Computed values

vacuum-separated HfO<sub>2</sub> (210) slab containing 8 cation planes and constructed from the antipolar orthorhombic structure (space group Pbca), pristine surface, indexed using lattice parameters 10.0, 5.2 and 5.0 Å; one-shot HSE06 on r2SCAN+rVV10 orbitals and geometries (remark: this method missed its lab check; the k-mesh can miss a band edge); ionization energy (IE) from the bulk VBM to the mean vacuum level of the two faces: 7.15 eV
a free-standing (111) film of 2 cation layers cut from monoclinic (P21/c) ZrO2, with 4 H2O taken up on each face per 49 Å² cell; r2SCAN+rVV10 (remark: the same calculation in HSE06 missed its lab check; sensitive to the arrangement of H; the k-mesh can miss a band edge); ionization energy (IE) from the bulk VBM to the mean vacuum level of the two faces: 6.45 eV
unsupported 5-cation-layer slab model of the (01-12) surface of α-Al<sub>2</sub>O<sub>3</sub> (corundum, R-3c), pristine surface, indexed using lattice parameters 4.8, 4.8 and 13.0 Å; r2SCAN+rVV10 (remark: the same calculation in HSE06 missed its lab check; the k-mesh can miss a band edge); IP (bulk VBM, higher-vacuum-level side): 9.10 eV; ionization energy from the bulk VBM at the surface with the lower vacuum level: 7.23 eV
substrate-free Hf<sub>0.5</sub>Zr<sub>0.5</sub>O<sub>2</sub> film 6 cation layers thick, cut parallel to the (001) plane of the monoclinic P21/c crystal, Hf and Zr planes interleaved one by one, 2×1 periodic cell, both faces bare; HSE06 on r2SCAN+rVV10 geometries (remark: this method missed its lab check; the k-mesh can miss a band edge); IP (bulk VBM, higher-vacuum-level side): 9.03 eV; ionization energy from the bulk VBM at the surface with the lower vacuum level: 8.50 eV
free-standing (110) film of 7 cation layers cut from zinc blende (F-43m) GaN, pristine surface, indexed using lattice parameters 4.5, 4.5 and 4.5 Å; one-shot HSE06 on r2SCAN+rVV10 orbitals and geometries (remark: not checked against measurements; the k-mesh can miss a band edge); ionization energy averaged over both surfaces: 6.60 eV; average electron affinity (EA) of the top and bottom surfaces: 3.80 eV; calculated band gap (counting any surface states): 2.8 eV
free-standing TiO<sub>2</sub> in the rutile structure (P42/mnm, (110) slab, thickness = 4 cation layers), 2×1 supercell, 1 NH<sub>3</sub> adsorbed on each surface per 38 Å² cell; HSE06 on r2SCAN+rVV10 geometries (remark: this method missed its lab check; sensitive to the arrangement of H; the k-mesh can miss a band edge); ionization energy (IE) from the bulk VBM to the mean vacuum level of the two faces: 6.29 eV
unsupported (10-10) nanosheet of 3 cation layers taken from the wurtzite polymorph of ZnO (P6_3mc), without adsorbed species; HSE06 on r2SCAN+rVV10 geometries (remark: this method missed its lab check; the k-mesh can miss a band edge); ionization energy (IE) from the bulk VBM to the mean vacuum level of the two faces: 7.19 eV
unsupported 10-cation-layer slab model of the (0001) surface of α-Ga<sub>2</sub>O<sub>3</sub> (corundum, R-3c), pristine surface, indexed using lattice parameters 5.0, 5.0 and 13.4 Å; one-shot HSE06 on r2SCAN+rVV10 orbitals and geometries (remark: this method missed its lab check; the k-mesh can miss a band edge); ionization energy (IE) from the bulk VBM to the mean vacuum level of the two faces: 7.99 eV